DFT results

At the r2SCAN + SOC level, InAsSe3 (Cmc2_1, orthorhombic) (remark: The undoped crystal's own electrons and holes change the coefficient by 10 μV/K or more up to 10¹⁸ per cm³ at 900 K, and the second set's often at heavier doping and lower temperature too. Those values hang on the gap, and on giving electrons and holes the same relaxation time. r2SCAN usually makes a gap too narrow. HSE06 gives these bands a gap of 1.12 eV) shows an intrinsic charge-carrier density (n_i, 600 K) of 8.4e+15 cm⁻³ and an intrinsic charge-carrier density (n_i, 900 K) of 3.9e+17 cm⁻³. According to HSE06 + SOC, electrons in SrAg2SnSe4 (I222) has a thermoelectric power at 900 K and a carrier density of 1e+18 cm⁻³ of -333 μV K⁻¹, a thermoelectric power at 900 K and a carrier density of 1e+19 cm⁻³ of -289 μV K⁻¹, a thermoelectric power at 900 K and a carrier density of 1e+20 cm⁻³ of -140 μV K⁻¹ and a thermoelectric power at 900 K and a carrier density of 1e+21 cm⁻³ of -86 μV K⁻¹.